Computed values

* PtZn₄Ag₄ (Cm): LDA (remark: doubtful: it includes the strain energy of another functional's geometry) energy of mixing from PtZn8 and PtAg8 in the I4/mmm structure -43.49 meV/atom